DFT results

crystal  space group  method  real permittivity ε′ at 633 nm  ε″(633 nm)
Ba4CuPd3  Pmm2  DFT (r2SCAN)  2.8  11